First-principles data

| compound | space group | system | method | remark | ΔE_form at ε_vol = +1.5% (hydrostatic), q = -1, EF at VBM [meV] | formation energy relative to the unstrained crystal at -2% biaxial strain in the (001) plane, most stable orientation, defect charge -1, Fermi energy at the valence band edge [meV] | formation energy relative to the unstrained crystal at +2% biaxial strain in the (001) plane, most stable orientation, defect charge -1, Fermi energy at the valence band edge [meV] | change in defect formation energy at -1% strain under uniaxial stress along [110] for charge state -1, most favorable orientation, Fermi level at the VBM [meV] | change in defect formation energy at +1% strain under uniaxial stress along [110] for charge state -1, most favorable orientation, Fermi level at the VBM [meV] |
|---|---|---|---|---|---|---|---|---|---|
| Cu2O (copper oxide) | Pn-3m, No. 224 | Cl–vacancy complex (Cl_O–Va_Cu), in its lowest form at each charge | HSE06 | the supercell may bias an open shell's anisotropy; a charge isn't stable at this strain; not checked against measurements | 39 | -86 | -84 | -40 | -28 |